First-principles data

tetragonal Al2Ga2InP5 (space group I-4m2, No. 119) (-4.5% biaxial strain parallel to (001)) was studied in PBEsol, where its wavenumber of the lowest-lying optical phonon at the Brillouin zone centre (negative if imaginary) equals 57.66 cm-1, its direction-averaged optical dielectric constant equals 9.849 and its isotropically averaged refractive index n(λ → ∞) equals 3.138.

An isolated sheet of plumbous iodide was studied in HSE06@PBE, where its conduction band minimum below the vacuum level equals 3.68 eV.